According to PBEsol, Ti2Ta2Zn (100) (Fmmm) (6.9 Å thick film) has a surface energy γ of 2.28 J m⁻².

According to TM, the Si_{Li}^{×} defect in Li2BaSiTe4 (I-42m) (32-atom cell, μ_i = μ_i(pure element)) (remark: doubtful: it includes the strain energy of another functional's geometry) has a formation energy of 3.60 eV.

At the HSE06+D3(BJ) level, Bi substituting for Sn (next to 6 S) in ZrSnS2Te2 (P3m1) (1 in 8) shows a substitution energy of 0.54 eV.

At the PBEsol level, Ir3PtAl4 (P4/mmm) (remark: without LO-TO splitting) shows a highest Γ-point phonon frequency of 429 cm^-1.

According to r2SCAN+D3(BJ)-ATM, the (001) surface of Sr2La2O5 (Cmce) (10.2 Å film) has a surface energy γ of 1.56 J m⁻².

According to r2SCAN+D3(BJ)-ATM, La2Pd6Sn (10-11) (P-3m1) (3.9 Å thick film) has a computed energy gap of 0.00 eV.

At the HSE06 level, KCaClBr2 (Cmcm) shows a computed min. direct gap of 5.852 eV.

According to LDA, ZnAl5 (P2/m) has a computed energy gap of 0.00 eV.

At the HSE06 level, CuBiS2 (100) (Fdd2) (7.6 Å thick film) shows a computed energy gap of 1.62 eV. Experimentally, bulk CuBiS2 (Pnma) has a band gap of 1.65 eV (approximate value).

At the r2SCAN+D3(BJ) level, Pd4Cu5 (100) (I4/mmm) (8.0 Å thick film) shows a DOS within ~0.2 eV of E_F of 0.571 states/eV per atom.

At the HSE06 level, the V_{Cs}^{×} defect in Cs2IrPdO6 (P-3m1) (30-atom cell, μ_i = μ_i(pure element)) (remark: not the ground state; doubtful: it includes the strain energy of another functional's geometry) shows a formation energy of 5.37 eV.

At the PBEsol level, a (010) film of Co5NiGa6 (about 12 Å thick ({110} on the underlying cubic axes), with Ru for the outermost Co) shows an average nearest-neighbor distance ⟨d_NN⟩ of 2.457 Å, a thickness excluding van der Waals radii of 10.85 Å and a nearest-neighbour distance from a substitution site to the rest of the slab of 2.460 Å.

According to PET-OMAD-S (machine-learned potential), Zr8CN2 (C2/m) has a G_VRH of 63.87 GPa, an E_Hill of 164.2 GPa, a Poisson's ratio from the Hill-averaged bulk and shear moduli of 0.285, an aggregate compressional wave velocity V_P of 5.637 km s⁻¹, a transverse sound velocity v_t of the polycrystalline aggregate of 3.090 km s⁻¹ and a Debye temperature Θ_D from the average sound velocity of 396.0 K.

At the PBEsol level, the Ba_{Zr} defect in tetragonal zirconia (1 of 16 replaced) shows a computed largest energy gap near the Fermi level of 3.733 eV and a computed energy gap between occupied and unoccupied states of 3.733 eV. As measured, undoped ZrO2 (tetragonal, P42/nmc) has a band gap of 5.8 eV.

At the PBEsol level, the (10-10) surface of Na3Ba3PBi2 (P-62m) (14.5 Å film) shows a computed energy gap of 0.29 eV.

At the PBEsol level, Ni4Co8PdPt3 (P3m1) shows an atomic volume of 11.8 Å³ per atom.

According to r²SCAN, the (110) surface of MnPd4Cu4 (I4/mmm) (11.1 Å film) has an E_vac − E_F of 4.80 eV.

At the r2SCAN+SOC level, In substituting for Sb in famatinite Cu3SbS4 (I-42m) (1 in 4) (remark: doubtful: it includes the strain energy of another functional's geometry) shows a substitution energy of -1.38 eV.

According to PBEsol, the Ge_{Si} defect (site 2 of 2) in barium disilicide (C2/m) (1 of 16 replaced) has a unit cell dimension a of 12.18 Å, a lattice parameter b of 4.182 Å, a unit-cell edge length c of 7.179 Å, a ⟨d⟩ from the doped site to its 3 NNs of 2.492 Å and a relative variation of the volume per atom of 0.532 %.

According to LDA, potassium manganese chloride (P-1) has a largest atomic spin magnetic moment of 4.496 μ_B. Measurements on KMnCl3 (orthorhombic, Pnma) find an ordered moment of 3.78 μB (for Mn, 1.4 K).

According to HSE06+D3(BJ), Nb2WS6 (C2/m) has a computed energy gap of 0.00 eV.

At the r²SCAN level, Zr4NbGa3 (101) (I4/mcm) (7.0 Å thick film) shows an E_vac − E_F of 3.72 eV.

According to HSE06, Ti4GaSn (11-20) (P-6m2) (9.2 Å thick film) has an E_vac − E_F of 4.47 eV.

At the PBEsol+U level, the In_{Ti} defect in calcium hexafluorotitanate (R-3) (1 of 4 replaced) shows a largest atomic spin magnetic moment of 0.123 μ_B.